* fluorinated monoclinic HfO$_2$(-111) surface (18.3 F/nm²), surface Hf atom (bonded to 4 F and 4 O; 2.3 Å below the adsorbate-free surface's top heavy atom) beside intact adsorbed iPrOH, areal coverage of 0.76 per square nanometer: PBEsol ΔSCF on r2SCAN+rVV10 geometries (remark: its lab check passed, but had no case like this; the surface is metastable, as it has a lower form; its calibration, in a metal, may not carry over; a bond of the surface opens; less sure for a transition metal in a compound) Hf 4f7/2 BE (vs. E$_{vac}$ of the adsorbate-free surface, one-point calibration to experiment) 24.29 eV